Calculated properties

When Co3Cu4 (space group R-3m) (+3% biaxial strain in the (0001) plane) is calculated with MEAM (force field), the energy difference ΔE with respect to the unstrained lattice is 16.64 meV per atom and the average in-plane stress (σ_xx + σ_yy)/2 (tensile > 0) is 7.113 GPa. We ran DFT-r2SCAN on NbPt2Te6 (space group C2/m) and found that its calculated bandgap energy is 0.00 eV. When TaNb2Ru9 (space group Cmmm) (-0.8% biaxial strain in the (100) plane) is calculated with PET-OMat-S (machine-learned potential), the energy difference ΔE with respect to the unstrained lattice is 2.743 meV per atom and the average in-plane stress (σ_xx + σ_yy)/2 (tensile > 0) is -3.806 GPa. When GaNbCGe (space group R3m) is calculated with PET-OMAD-S (machine-learned potential) (remark: without LO-TO splitting), the top zone-centre optical mode is 630 cm⁻¹.